Compound & Case & Method & Remark & Result \\
\hline
NH2/NH-terminated amorphous Si3N4 (4.3 NH2/nm², 4.3 NH/nm²) & reaction N-H* + SiH4 → N-SiH3* + H2, supercell area 1.16 nm², p_gas = 10 Pa & transition-state theory on ωB97M-V//r²SCAN+rVV10 & r2SCAN+rVV10 missed its lab check on sticking probabilities; its edge-sharing tetrahedra may be unusually reactive; one patch of a glass that a learned potential made; the saddle may be that of another motion; the slab has a lower form & log10 of the net rate per site in s⁻¹, ignoring competing reactions (150 °C) -14.0; log10 of the net rate per site in s⁻¹, ignoring competing reactions (250 °C) -11.2; log10 of the net rate per site in s⁻¹, ignoring competing reactions (350 °C) -9.3; log10 of the net rate per site in s⁻¹, ignoring competing reactions (450 °C) -7.9 \\
methylated a-SiO2 representing SiOCH, with surface densities of 2.8 nm⁻² for Si-CH3 and 1.4 nm⁻² for OH & reaction C-H* + RuO4 → C-(RuO4·H)* at a full inhibitor layer of octylphosphonic acid (bound by OctPO3H2 + OH* → PC8H18O3* + H2O; 0.7 per nm²), supercell area 1.45 nm², p_gas = 10 Pa & transition-state theory on ωB97M-V//r²SCAN+rVV10 & not checked against measurements; an unconfirmed saddle; one patch of a glass that a learned potential made; the slab may have a lower form; with estimated vibrations & log10 of the net rate per site in s⁻¹, ignoring competing reactions (150 °C) -8.2; log10 of the net rate per site in s⁻¹, ignoring competing reactions (250 °C) -6.6; log10 of the net rate per site in s⁻¹, ignoring competing reactions (350 °C) -5.5 \\